| Crystal | Space group | System | Theory | Remark | Result |
|---|---|---|---|---|---|
| Sc$_6$TeS$_4$ | #12 | - | HISS | - | near-Fermi-level density of states (DOS, window half-width ≈ 0.4 eV) 0.391 states/eV per atom |
| Cd$_2$Au$_3$AsO$_6$ | #12 | - | vdW-DF3-opt2 | - | near-Fermi-level density of states (DOS, window half-width ≈ 0.4 eV) 0.182 states/eV per atom |
| In$_2$SnSe$_4$ | #166 | R-3m order with 20% unlike pairs | r2SCAN+rVV10 | - | near-Fermi-level density of states (DOS, window half-width ≈ 0.4 eV) 0.246 states/eV per atom; energy relative to the R-3m ordering with 40% unlike pairs 5.413 meV/atom |
| Ir$_3$Pd$_3$Ta$_2$Mg$_4$ | #123 | - | HSE12s | - | near-Fermi-level density of states (DOS, window half-width ≈ 0.4 eV) 0.454 states/eV per atom |
| PdMoSi | #62 | - | DFT (LDA) | - | near-Fermi-level density of states (DOS, window half-width ≈ 0.4 eV) 0.738 states/eV per atom |
| W3NbS6Te2 | Imm2 | - | HSE06+D3(BJ) | - | near-Fermi-level density of states (DOS, window half-width ≈ 0.4 eV) 0.220 states/eV per atom |
| NpNi2Ge2 | P4/mmm | - | DFT (LDA) | doubtful: the result may owe much to the strain of another method's geometry | near-Fermi-level density of states (DOS, window half-width ≈ 0.4 eV) 1.875 states/eV per atom |
| Lu3ZrRu4 | C2/m | - | HSEsol | - | near-Fermi-level density of states (DOS, window half-width ≈ 0.4 eV) 0.455 states/eV per atom |
| Al$_6$CuNi$_2$Pt$_3$ | #65 | -0.75% biaxial strain in the (001) plane | DFT (r2SCAN) | - | near-Fermi-level density of states (DOS, window half-width ≈ 0.4 eV) 0.342 states/eV per atom; strain energy per atom 0.459 meV/atom; average in-plane stress (tensile positive) -0.501 GPa |
| Co$_9$FeIn$_2$N$_3$ | #164 | - | PBEsol+SOC | - | near-Fermi-level density of states (DOS, window half-width ≈ 0.4 eV) 0.807 states/eV per atom; maximum spin magnetic moment on a single atom 3.092 Bohr magnetons; highest atom-resolved orbital moment m$_L$ in absolute value 0.067 Bohr magnetons |
| Bi$_2$RuTiO$_8$ | #38 | - | v2-sregTM | - | near-Fermi-level density of states (DOS, window half-width ≈ 0.4 eV) 0.390 states/eV per atom |
| ScICl | P1 | +1.5% biaxial strain in the (001) plane | DFT (LDA) | doubtful: the average over energy may be far from the value at the Fermi level itself, and can even change the other way | near-Fermi-level density of states (DOS, window half-width ≈ 0.4 eV) 0.679 states/eV per atom |